First-principles data

1. FE Hf₀.₅Zr₀.₅O₂(111) (Pca2_1) between (111)-oriented rhodium plates with no voltage across them, 6 cation planes thick, ordered alloy, fcc Rh strained to fit the film, abrupt single-domain model, polarization counted from cubic fluorite, with 1/2 H added for each outermost cation at its top interface, polarized away from the top interface: LDA on r²SCAN+rVV10 geometries (remark: not checked against measurements) ΔΦ_Bn (top interface, vs. stoichiometric interface) 0.09 eV
2. TiN/o-Hf₀.₅Zr₀.₅O₂/TiN stack in short circuit ((001)-oriented Pca2_1 film, Ti-terminated (111) electrodes), 8 cation planes thick, ordered alloy, rock-salt TiN strained to fit the film, single domain, polarization counted from cubic fluorite, with Ga in place of all the outermost cations and 1/2 O removed for each outermost cation at its top interface, polarized toward the top interface: LDA on r²SCAN+rVV10 geometries (remark: not checked against measurements; an interface reacted; the reference film became distorted at an interface) ΔΦ_Bn (top interface, vs. stoichiometric interface) 1.07 eV
3. a shorted capacitor of polar (Pca21) ZrO2 (111) between Ru(0001) electrodes, 6 cation planes thick, hcp Ru strained to fit the film, abrupt single-domain model, polarization counted from cubic fluorite, with 1/2 O removed and 1/2 N added for each outermost cation at its top interface, polarized away from the top interface: r²SCAN+rVV10 (remark: not checked against measurements) ΔΦ_Bn (top interface, vs. stoichiometric interface) -0.10 eV